First-principles data

A neutral O vacancy (site 2 of 6) in WReO6 [Cmmm] (24-atom cell, from the pure elements) was studied in DFT (r2SCAN), where its E$_{form}$ equals 4.2 eV.

P substituting for Se in B2CSe [R3m] (1 in 7) was studied in DFT-PBE, where its unit cell dimension a equals 2.936 Å, its doped-site bond distance d$_{avg}$, averaged over the 3 nearest neighbours equals 1.912 Å and its relative change in mean atomic volume equals -2.236 %.

Within DFT (r2SCAN), a (100)-oriented ordered Ta$_{0.8}$Nb$_{0.2}$C surface [C2/m, #12] (film 13.7 angstroms in thickness) is found to have a workfunction of 4.2 eV.

A 2D form of ordered In$_{0.5}$Ga$_{0.5}$Se [R3m, #160] (1-layer) was studied in PBE+D3(BJ), where its mean nearest-neighbor separation equals 2.572 Å, its geometric thickness (center to center of the outermost atoms) equals 5.131 Å and its unit cell dimension a equals 3.889 Å.